First-principles data

Task: estimate the spin-polarized r2SCAN+rVV10 on geometries relaxed without spin result for a shorted capacitor of polar (Pca21) Hf0.5Zr0.5O2 (001) between Ti-ended TiN(111) electrodes (8 cation planes thick, ordered alloy, rock-salt TiN strained to fit the film, abrupt single-domain model, polarization counted from cubic fluorite, with 1/2 F added for each outermost cation at its top interface, polarized toward the top interface) (remark: not checked against measurements; the reference film became distorted at an interface; includes any change in the interface's reconstruction).
Answer: energy change from the stoichiometric interface (relative to F2 at 0 K, uncorrected) -5.06 eV per F added

Q: What does r2SCAN with HSE06 band edges + a polaron self-interaction correction give for oxygen-site hydrogen in B-niobium pentoxide (8f position, CN = 2 (Nb), average neighbour distance 1.94 Å) (remark: the host's gap is unsure; this method missed its lab check)?
A: The transition level above valence band (+1/0) is 3.56 eV and the transition level below conduction band (+1/0) is 0.50 eV.

Task: estimate the DD-PBE0 on HSE06 geometries result for In on Hf's site next to a vacancy of O in monoclinic HfO2 [P21/c] (charge -2, spin 1/2, on the O site with 3 Hf at a mean 2.08 Å, about C1 symmetry, nucleus: Hf with 7 O at 2.04 to 2.26 Å, 5.8 Å from the atom with the most spin).
Answer: net spin on the atom (in its Voronoi cell) 0.007 electrons

Q: What does B2GP-PLYP-D3(BJ)//ωB97X-D3(BJ) give for the dissociative attachment of a free electron to AsH2(OH) (gas phase, products AsH(OH)⁻ and H) (remark: not checked against measurements)?
A: The thermochemical threshold energy at 0 K is 1.97 eV.